DFT results

Calculations on the gas-phase insertion pathway from MoCl$_4$ + SiHCl to Mo(SiHCl$_2$)Cl$_3$ with ωB97M-V//ωB97X-D3(BJ) (remark: this method missed its lab check on transition metals' reaction enthalpies) yield a H(products) − H(reactants) at 298 K of -205.1 kJ/mol, a Gibbs free energy of reaction at 100 °C and 1 bar of -145.0 kJ/mol, a Gibbs free energy of reaction at 200 °C and 1 bar of -128.0 kJ/mol, a Gibbs free energy of reaction at 300 °C and 1 bar of -111.0 kJ/mol and a Gibbs free energy of reaction at 400 °C and 1 bar of -94.1 kJ/mol.
With DFT-r2SCAN, we obtain for a Zn atom (bonded to 4 O; 3.35 Å from the defect) at interstitial H (charge -1; as H on metal; nearest metals Zn at 1.7 Å, Ga at 1.8 Å, Zn at 2.2 Å, Zn at 3.0 Å and Zn at 3.1 Å) in a-GaZnO (Ga:Zn = 1:5) (remark: not checked against measurements; a learned potential made the glass; usually not the lowest form at this charge; without the cell's charged background, about 0.2 eV higher per unit of positive charge; with the core hole its sign may differ) a ΔE$_B$(Zn 1s, initial state) with respect to the pristine-film Zn average of -0.19 eV and a change in the atom's initial-state Zn 1s binding energy on introducing the defect of -0.06 eV.
Calculations on CH$_2$C(C)NCCHN on Co/Si-terminated CoSi$_2$(110) with RPBE//rev-vdW-DF2 (remark: the same calculation in rev-vdW-DF2 missed its lab check) yield a formation energy w.r.t. CH$_4$(g) + NH$_3$(g) + H$_2$(g) of 10.10 eV.
Calculations on an In atom (bonded to 6 O; 3.85 Å from the defect) at an O vacancy holding two H (charge 0; as two H on metals; the missing O was bonded to 1 In, 1 Ga and 1 Zn; nearest metals Ga at 1.8 Å, Zn at 1.9 Å, In at 2.2 Å, Ga at 3.2 Å and Ga at 3.5 Å) in amorphous In-Ga-Zn oxide (In:Ga:Zn = 3:2:1) with LAK on r2SCAN geometries (remark: such values missed their lab check, which had only other elements; a learned potential made the glass) yield a QCC C_Q for In-115 of 161 MHz.